Crystal, Symmetry, Case, Functional, Remark, Result
amorphous SiO2 with 4.1 OH/nm², -, "reaction GeH4 → GeH3* + H* (with the H going to the surface's O, opening one of the surface's Si-O bonds), 1.45 nm² surface unit cell, gas-phase pressure of 10 Pa", transition-state theory on r2SCAN+rVV10, "this method missed its lab check on sticking probabilities; one patch of a glass that a learned potential made; the product can fall back, so it assumes a further step that takes 1 s; the reference surface relaxed to a lower form; the slab has a lower form; with estimated vibrations", "lg(r_net / s⁻¹) per site, competing pathways excluded, T = 150 °C -23.7; lg(r_net / s⁻¹) per site, competing pathways excluded, T = 250 °C -19.0; lg(r_net / s⁻¹) per site, competing pathways excluded, T = 350 °C -16.7; lg(r_net / s⁻¹) per site, competing pathways excluded, T = 450 °C -16.1"
gas-phase ligand-exchange reaction Rh(CH2CHCH2)(CO)2 + BH3 → RhH(CO)2 + BH2CH2CHCH2, -, -, CCSD(T)//ωB97X-D3(BJ), not checked against measurements, ΔH of reaction at 298 K 108.6 kJ mol⁻¹
amorphous In-Ga-Zn oxide (In:Ga:Zn = 1:1:4), -, "Zn atom (bonded to 4 O; 3.84 Å from the defect) at interstitial H (charge -1; as a hydroxyl; nearest metals Zn at 2.4 Å, Zn at 2.5 Å, Ga at 2.5 Å, Ga at 2.8 Å and In at 3.2 Å)", LAK on r2SCAN geometries, "such values missed their lab check; a learned potential made the glass; it may ionize in a larger cell; metals trap two of the electrons, and in HSE06 such forms are almost never as stable as charge +1; includes a lasting rearrangement of the glass", zinc-67 quadrupolar coupling C_Q 40.8 MHz
a-Ga-Zn-O (cation ratio Ga:Zn = 1:1), -, "Zn atom (bonded to 4 O; 3.23 Å from the defect) at an O vacancy holding one H (charge +1; as H on metal; the missing O was bonded to 3 Ga; nearest metals Ga at 1.7 Å, Ga at 2.0 Å, Ga at 2.7 Å, Zn at 3.2 Å and Zn at 3.2 Å)", r2SCAN, such values missed their lab check; a learned potential made the glass, zinc-67 quadrupolar coupling C_Q -26.7 MHz; quadrupolar asymmetry parameter η_Q 0.68
GaP, F-43m, "30° Shockley partial, Burgers vector 1/6⟨112⟩, line along ⟨110⟩, glide plane (111), core structure: glide set, with its core atoms paired along the line, dipole array with cores 19 Å apart", dielectric-dependent r2SCAN hybrid on r2SCAN geometries, the same calculation in HSE06 missed its lab check, "highest occupied level relative to the bulk VBM, over both cores (bulk band gap 2.35 eV) 0.33 eV; lowest unoccupied level relative to the bulk VBM (over both cores, bulk band gap 2.35 eV) 1.99 eV"
InGaZnO4 with an amorphous structure, -, "O atom (bonded to 2 Ga and 1 Zn; 3.15 Å from the defect) at interstitial H (charge +1; as a hydroxyl; nearest metals Ga at 2.3 Å, Ga at 2.4 Å, Zn at 2.6 Å, Zn at 2.6 Å and Ga at 2.9 Å)", HSE06 on r2SCAN geometries, such values missed their lab check; a learned potential made the glass, ¹⁷O quadrupolar coupling constant C_Q -5.93 MHz
"substitutional Cl on Sc sites at the Al3Sc(111)/TaN(0001) interface (WC-type TaN, Ta-terminated)", -, "area per solute 0.87 nm², supercell with 1:4 surface cells, rotation angle 0°, in-plane strains in TaN of -1.6% and -1.6%", RPBE, "not checked against measurements; an idealized interface, with no sites tried inside the TaN", "ΔE_seg for the lowest-energy segregation site, bulk Al3Sc substitutional reference (negative = attractive) -0.72 eV"
dissociation of gaseous GaBr3(C2H4) into GaBr3 and C2H4, -, -, r2SCAN-D4//ωB97X-D3(BJ), not checked against measurements, ΔE_diss(0 K) 0.41 eV
amorphous In-Ga-Zn oxide (In:Ga:Zn = 2:3:1), -, "Ga atom (bonded to 4 O; 3.77 Å from the defect) at an O vacancy (charge 0; the missing O was bonded to 1 In and 2 Ga; nearest metals Ga at 1.4 Å, Ga at 1.7 Å, In at 2.3 Å, Ga at 3.5 Å and Zn at 3.6 Å)", LAK on r2SCAN geometries, such values missed their lab check; a learned potential made the glass, ⁷¹Ga C_Q -8.8 MHz
Mo((CH3)3CNH)(NH3) adsorbed on Mo/N-terminated β-Mo2N(001), -, -, optB88-vdW//rev-vdW-DF2, the same calculation in rev-vdW-DF2 missed its lab check, "formation energy ΔE_f with respect to solid molybdenum and gaseous CH4, NH3 and H2 1.38 eV"
adsorbate-free Mo(110), -, "Hf atom (in C11H13Hf; bonded to H and 11 C, and to 3 Mo of the surface) of reacted HfCp2Me2 (split into C11H13Hf (on Mo) and CH3 (on Mo)), adsorbed at an areal density of 0.89/nm²", PBEsol ΔSCF on r2SCAN+rVV10 geometries, not checked against measurements; other products may be lower; less sure for a transition metal in a compound, "core-level Hf 4f7/2 binding-energy shift (relative to Hf bonded to 12 C in gaseous HfCp2Me2, after adding the adsorbate-free surface's work function) -0.80 eV"
Mo3Si (trimolybdenum silicide), Pm-3n, silicon vacancy, RPBE + dilute-defect thermodynamics with r2SCAN vibrations, the same calculation in r2SCAN missed its lab check on diffusion in compounds, "log10 c_eq (per lattice site) at 400 °C, stoichiometric composition -20.5; base-10 logarithm of the equilibrium number of defects per lattice site at 400 °C in off-stoichiometric material with 0.2 at.% excess molybdenum -14.3; base-10 logarithm of the equilibrium number of defects per lattice site at 400 °C in off-stoichiometric material with 0.2 at.% excess silicon -26.8"
Cu→Al substitution (Cu in place of Al) at the Σ3 (112)[1-10] symmetric tilt GB in CsCl-structure RuAl, -, "lowest-energy site, one solute atom per 0.87 nm²", r2SCAN, "a lower, rearranged form isn't counted; the host has moments that may be an artifact", distance between the copper solute and its closest aluminum neighbor 2.54 angstrom; distance between the copper solute and its closest ruthenium neighbor 2.56 angstrom; net atomic charge of the Cu solute (Bader) -0.11 e; Hirshfeld spin moment of the Cu solute 0.01 μ_B; Voronoi cell volume of the Cu solute 13.4 Å³
gaseous C3H8⁺, -, "doublet, cation of: propane", ωB97X-D3(BJ), -, r_min(C–H bond) 1.086 angstrom; maximum bond length d_max(C–H) 1.118 angstrom; r_min(C–C bond) 1.577 angstrom; maximum C-C bond length 1.592 angstrom
gaseous MoBr(CO)⁺, -, cation of: bromo(carbonyl)molybdenum, ωB97M-V//ωB97X-D3(BJ), -, spin degeneracy of the electronic ground state 5
unsupported 5-cation-layer Hf0.5Zr0.5O2 (112) slab cleaved from the tetragonal P42/nmc phase, -, "clean slab, Hf and Zr on alternating planes, indexed to a 3.6 × 3.6 × 5.2 Å bulk cell", PBEsol on r2SCAN+rVV10 geometries, not checked against measurements, "relative energy of the parent bulk polymorph, referenced to bulk monoclinic P21/c 106.6 meV per cation"
CaCu4P2, P4_2/mnm, r2SCAN lattice parameters and atomic positions, LAK, -, areal ballistic conductance for transport normal to the (001) plane 0.294 ×10¹⁵ S/m²; areal ballistic conductance for transport normal to the (100) plane 0.169 ×10¹⁵ S/m²; areal ballistic conductance for transport normal to the (110) plane 0.173 ×10¹⁵ S/m²; areal ballistic conductance for transport normal to the (101) plane 0.289 ×10¹⁵ S/m²; areal ballistic conductance for transport normal to the (111) plane 0.277 ×10¹⁵ S/m²
gas-phase dissociation AlMe(NMe3)⁺ → AlMe⁺ + NMe3, -, -, ωB97M-V//ωB97X-D3(BJ), not checked against measurements, E_diss at 0 K 2.24 eV
Ta2Co, I4/mcm, -, r2SCAN + Boltzmann transport with electron-phonon scattering, this method missed its lab check on Hall coefficients for a constant mean free path, "normal Hall coefficient at 295 K (low field along a, negative for n-type conduction) 2.66 ×10⁻¹⁰ m³/C; ordinary Hall coefficient R_0 in the low-field limit (T = 295 K, H ∥ c, negative for electrons) -1.64 ×10⁻¹⁰ m³/C; low-field ordinary Hall constant at 295 K, averaged over field directions (positive if hole-like) 1.23 ×10⁻¹⁰ m³/C; phonon-limited Hall mobility at 295 K from direction-averaged transport coefficients 2.6 cm2/V·s"
Zn at the coincidence interface of Cu(111) with O-terminated α-quartz SiO2(0001), -, "one solute atom per 0.66 nm², matched at 4:1 surface cells, rotated by 0°, SiO2 strained by 2.8% and 2.8%", r2SCAN, "this method missed its lab check; an idealized interface, with no sites tried inside the SiO2; the conductor would break within itself first; the bare oxygen-rich face may have a lower form", "Δ(2γ_int) per solute atom in the Rice-Wang model, solute on the Cu fracture surface (negative = embrittling) -0.17 eV; change in ideal work of separation per area, solute remaining on the Cu surface -0.04 J m⁻²"
CCHC adsorbate on a Si/Ti-terminated (131) slab of C54-type TiSi2 (bulk axes a < b < c), -, -, rev-vdW-DF2, this method missed its lab check, "E_f (vs. CH4(g), H2(g)) 3.52 eV"
gaseous CHFI2, -, name: fluorodiiodomethane, ωB97M-V without VV10//ωB97X-D3(BJ), not checked against measurements, static electronic polarizability (α_xx + α_yy + α_zz)/3 12.4 Å³
amorphous Al2SiO5, -, "one triplet O2 molecule, at one cell's bottleneck, in a ring of 4 Al, 2 Si and 6 O atoms, centred 1.46 Å from the nearest atom of the undisturbed glass, closest contact O to O 2.38 Å, at the transition state", r2SCAN+rVV10, a learned potential made the glass; the search can miss sites where the gas takes an electron or reacts, net Bader charge on the molecule -0.22 e; integrated spin density on the molecule divided by the free-molecule value 0.91; intramolecular bond length 1.243 angstrom; max. atomic displ. (host atoms) 0.90 angstrom; E_strain (glass) 1.16 eV
single Mo adatom on Si-substituted W(110) (Si in 1/4 of the top layer), -, -, r2SCAN+rVV10, this method missed its lab check on metal adatoms; the added element's arrangement is assumed, adsorption energy referenced to the isolated gas-phase atom (negative if bound) -4.839 eV